{"formula": "methylated amorphous SiO2 (a model of SiOCH), with 2.8 Si-CH3 and 1.4 OH per nm²", "case": "reaction [C4H11O3Si]* + Ru(tmm)(CO)3 → [C4H11O3Si]Ru(tmm)(CO)2* + CO (Ru(tmm)(CO)3 = tricarbonyl(trimethylenemethane)ruthenium) at a full inhibitor layer of butyltrihydroxysilane (bound by Si(nBu)(OH)3 → SiC4H11O3* + H*; 2.8 per nm²), less one molecule per cell,, 1.45 nm² cell, gas at 10 Pa", "xc": "transition-state theory on r²SCAN+rVV10", "remark": "not checked against measurements; an unconfirmed saddle; one patch of a glass that a learned potential made; the slab may have a lower form; with estimated vibrations", "Arrhenius activation energy for reaction from the adsorbed state (250 °C) [eV]": 2.01, "lg(A/s⁻¹) for the forward reaction of the adsorbed reactant, T = 250 °C": 13.1, "log10[k(250 °C)/s⁻¹] for the adsorbed precursor state reacting": -6.3, "log10 of the reverse rate constant in s⁻¹ at 250 °C": 8.3, "log10 of the reaction probability at 250 °C": -17.1}
{"formula": "gaseous MoCl3Br⁻", "case": "quartet, anion of: bromotrichloromolybdenum", "xc": "ωB97M-V//ωB97X-D3(BJ)", "remark": "the doublet is spin-contaminated, so the true gap may differ much", "electronic spin-state splitting E_doublet − E_quartet [eV]": 0.43}
{"formula": "oxygen atom transfer from adsorbed RuO(Me-amd) to the Ru(0001) surface leaving adsorbed Ru(Me-amd)", "case": "Me-amd: N,N'-dimethylacetamidinate", "xc": "RPBE//rev-vdW-DF2", "intrinsic activation energy of the surface step, from the adsorbed reactant [eV]": 0.58}
{"formula": "Si-centred dangling bond with O₂Si back-bonds near the interface of SiO2 grown on Si(110)", "case": "1.4 Å into the amorphous SiO2 from interface 1, total charge 0, reaction: Si• + NH3 → Si-NH2 + H", "xc": "LC-ωPBE", "remark": "one path at one site in one model; the released atom ends up bonded, not free; an end point may not be fully relaxed; more than one step, with one saddle converged; the path dips below its end; not checked against measurements", "Ea,rev [eV]": 0.62}